With r2SCAN meta-GGA, we obtain for the point defect V_Zn⁰ in Zn2Mg3O5 (R-3m) (periodic cell with 40 atoms) a total magnetic moment per cell of 2 Bohr magnetons and a maximum local spin moment of 0.207 Bohr magnetons.
Calculations on the point defect Fe_Mo (site 2 of 3) in Mo3WSe8 (Pmm2) (1 in every 6 substituted) with PBE+D3(BJ) yield a total magnetic moment per cell of 2.001 Bohr magnetons and a maximum local spin moment of 1.894 Bohr magnetons.
Calculations on the point defect V_Al⁰ (site 3 of 4) in Al4In2NP5 (P1) (periodic cell with 24 atoms) with r2SCAN meta-GGA (remark: doubtful: the moment doesn't fit the electron count, so bands are partly filled on this k-mesh) yield a total magnetic moment per cell of 0.750 Bohr magnetons and a maximum local spin moment of 0.171 Bohr magnetons.
Calculations on Mg substituting for Li (site 2 of 2) in Li4GeSiS6 (Cm) (1 in 12) with DFT (PBE) yield a total magnetic moment per cell of 1 Bohr magnetons and a maximum local spin moment of 0.154 Bohr magnetons.
Calculations on N substituting for C (site 3 of 5) in SnSi4C5 (P3m1) (1 in 15) with HSEsol (remark: doubtful) yield a total magnetic moment per cell of 0.500 Bohr magnetons and a maximum local spin moment of 0.020 Bohr magnetons.
Calculations on Ag substituting for Hg (site 1 of 2) in HgZnS2 (P3m1) (1 in 8) with PBE+D4 (remark: doubtful: the moment doesn't fit the electron count, so bands are partly filled on this k-mesh) yield a total magnetic moment per cell of 0.554 Bohr magnetons and a maximum local spin moment of 0.107 Bohr magnetons.
With DFT (PBEsol), we obtain for the point defect V_Si⁰ (site 1 of 2) in YSi2TaO8 (I-4) (periodic cell with 24 atoms) a total magnetic moment per cell of 3.999 Bohr magnetons and a maximum local spin moment of 0.569 Bohr magnetons.
With mBJ, we obtain for the point defect Au_Zn in zinc silicate phase II (1 in every 8 substituted) a total magnetic moment per cell of 1 Bohr magnetons and a maximum local spin moment of 0.545 Bohr magnetons.
Calculations on the point defect P_S (site 4 of 5) in a sheet of MoW2S5Se (1 in every 15 substituted) with DFT (PBE) (remark: doubtful: the moment doesn't fit the electron count, so bands are partly filled on this k-mesh) yield a total magnetic moment per cell of 0.869 Bohr magnetons and a maximum local spin moment of 0.097 Bohr magnetons.
With DFT (PBE), we obtain for the point defect V_Sb⁰ in defect pyrochlore sodium antimonate (periodic cell with 40 atoms) a total magnetic moment per cell of 5 Bohr magnetons and a maximum local spin moment of 0.600 Bohr magnetons.
Calculations on the point defect Ni_Mn in Mn2CaO4 (Fddd) (1 in every 8 substituted) with WC yield a total magnetic moment per cell of 1 Bohr magnetons and a maximum local spin moment of 3.561 Bohr magnetons.
Calculations on the point defect Ga_P⁰ (site 3 of 4) in Al2Ga3InP6 (R3) (periodic cell with 24 atoms) with DFT (PBEsol) (remark: doubtful) yield a total magnetic moment per cell of 0.144 Bohr magnetons and a maximum local spin moment of 0.021 Bohr magnetons.